formula & symmetry & case & theory & remark & electron effective mass m* [m_e] \\
\hline
HfTi$_{3}$Se$_{6}$S$_{2}$ & - & 2D sheet, fixed HfSn$_{3}$Se$_{6}$S$_{2}$ cell & PBEsol & doubtful: the gap is so narrow that the bands may be inverted & 0.30 \\
AlB$_{2}$N$_{3}$ & Imm2, #44 & under +2.25% shear between [010] and [001] & WC & - & 0.40 \\
SnSSe & C2/m, #12 & ε_[010] = +0.5%, uniaxial & r2SCAN+rVV10 & doubtful & 0.34 \\
BaAlBO$_{3}$F$_{2}$ & P$\bar{6}$2c, #190 & uniaxial [0001] strain of +1.5%, laterally clamped & r2SCAN & - & 0.46 \\
MgCdGa$_{2}$Al$_{2}$O$_{8}$ & Imm2, #44 & ε_[100] = +1%, uniaxial & PBEsol & - & 0.28 \\
NaLiNb$_{2}$O$_{6}$ & R3, #146 & (11$\bar{2}$0)-plane biaxial strain: +1.5%, cell clamped out of plane & PBEsol & - & 1.14 \\
Pb$_{2}$ZrSnO$_{6}$ & I4mm, #107 & - & mBJ & - & 0.37 \\
InGa3S4 & P3m1 & +2% biaxial strain in the (0001) plane & rev-vdW-DF2 & - & 0.15 \\